Computed values

* monoclinic Ga₃Al₅PAs₇ (Pm): DFT-HSE06 theoretical energy gap 2.0 eV
* tetragonal CO₂ (carbon dioxide) (P4₂/mnm), 4 GPa: DFT-r2SCAN theoretical energy gap 7.3 eV
* orthorhombic BaPb₄Te₅ (Immm): DFT-HSE06 theoretical energy gap 1.7 eV
* triclinic C₁₀H₈Br₂F₂N₂Pd (P1̄), 1 GPa: DFT-HSE06 theoretical energy gap 3.6 eV
* trigonal Sn₂Mg₂SSe₃ (P3m1): GW (G0W0 from HSE06) theoretical energy gap 1.8 eV
* monoclinic BaAsTe₂F (C2/m), with the lattice vectors of BaSbTe₂F: r2SCAN-L theoretical energy gap 0.3 eV
* fluorite calcium fluoride, uniaxial strain ∥ [111]: +1%, transverse dimensions constant: DFT-HSE06 theoretical energy gap 9.3 eV [lab value: unstrained CaF2 (Fm-3m): band gap 12.0 eV (approximate value)]
* C2N2S2Se (Pnma), +1.2% biaxial strain in the (001) plane: HSE06+D3(BJ) theoretical energy gap 3.2 eV
* trigonal KLi₂AcBi₂ (P3̄m1): DFT-HSE06 theoretical energy gap 1.1 eV
* orthorhombic Sc₅Ga₃N₈ (Cmmm): vdW-DF-cx theoretical energy gap 0.7 eV
* orthorhombic Ti₃NbN₂ (Imma): optB88-vdW theoretical energy gap 0.0 eV
* trigonal Mg₆Ni₂Ag (P3̄m1): DFT-PBEsol theoretical energy gap 0.0 eV
* rhombohedral Ga₄AlInN₆ (R3), (112̄0) biaxial strain, ε = -1%: DFT-HSE06 theoretical energy gap 3.1 eV
* orthorhombic ScFeC₂ (Amm2), (001) biaxial strain, ε = -0.8%: DFT-r2SCAN theoretical energy gap 0.0 eV
* tetragonal Sc₂PtCu₂ (I4/mmm): DFT (LDA) theoretical energy gap 0.0 eV
* tetragonal Hf₃Fe₂Ni (I4/mmm), ordering with I4/mmm symmetry, 67% of pairs unlike: WC theoretical energy gap 0.0 eV
* trigonal Hf₆CN₂ (P3̄1m): DFT-HSE06 theoretical energy gap 0.0 eV
* tetragonal RbCuC₂ (P4₂/mmc): r2SCAN+rVV10 theoretical energy gap 2.0 eV
* C4OS5 (Pc), at 8 GPa: HSE12s theoretical energy gap 1.8 eV
* monoclinic Pt₂Co₂GeSi₃ (Pm): r2SCAN+rVV10 theoretical energy gap 0.0 eV
* cubic TiGa₇ (Fm3̄m): DFT-HSE06 theoretical energy gap 0.0 eV
* trigonal Cr₂SbTe₆ (P3̄1m): PBEsol+SOC theoretical energy gap 0.0 eV
* tetragonal ScO₂ (scandium dioxide) (P4₂/mnm): DFT (LDA) theoretical energy gap 0.0 eV
* ZnWO4 (P2/c): DD-r2SCANH theoretical energy gap 5.0 eV
* monoclinic CaTl₂I₄ (C2/m): WC theoretical energy gap 2.8 eV
* NbWRu2Ni2 (Imm2): DFT-HSE06 theoretical energy gap 0.0 eV
* CSe2 (Pbcn): HSE06+D3 theoretical energy gap 3.1 eV
* A15 V₃Ge: DFT-HSE06 theoretical energy gap 0.0 eV [lab value: band gap 0 eV (A15, a metal, no gap)]
* hexagonal CuSn (P6/mmm): vdW-DF-cx theoretical energy gap 0.0 eV
* orthorhombic CdGeAs₂ (cadmium germanium arsenide) (Ama2): DFT-r2SCAN theoretical energy gap 0.0 eV [lab value: CdGeAs2 (I-42d): band gap 0.53 eV (0 K)]
* orthorhombic CdMgSeTe (Pmn2₁): DFT-HSE06 theoretical energy gap 1.9 eV
* hexagonal PbAs (P6₃/mmc): vdW-DF-cx theoretical energy gap 0.0 eV